wurtzite AlN co-doped with Mg (16.7% of cation sites) and Ti (16.7% of cation sites), (0001) film, -2% biaxial strain, one Al₃₂Mg₈Ti₈N₄₈ SQS | DFT-r2SCAN (remark: not checked against measurements) | stiffened longitudinal acoustic velocity along c 9.95 km/s